Q: What does HSE06 give for an O_i center in monoclinic indium gallium zinc oxide InGaZnO4 (#10) (Ga and Zn ordered in rows, charge -1, spin 1/2, about Cs symmetry, nucleus: In with 7 O at 2.17 to 2.36 Å, 3.94 Å from the atom with the most spin) (remark: this charge is never the stable one; the state is in doubt; the isotropic part lacks core polarization)?
A: The Fermi contact hyperfine parameter a of ¹¹⁵In is -81.9 MHz and the ¹¹⁵In anisotropic HF coupling A_aniso (A∥ = A_iso + 2A_aniso) is 2.15 MHz.

Task: estimate the r²SCAN on HSE06 geometries result for a Fe_In center in c-In2O3 (charge 0, spin 5/2, on the In site with 6 O at a mean 2.19 Å, about C2 symmetry, nucleus: In with 6 O at 2.13 to 2.24 Å, 3.83 Å from the atom with the most spin, mean of 2 alike) (remark: the isotropic part lacks core polarization).
Answer: Fermi contact hyperfine parameter a of ¹¹⁵In 5.95 MHz and ¹¹⁵In anisotropic HF coupling A_aniso (A∥ = A_iso + 2A_aniso) 0.73 MHz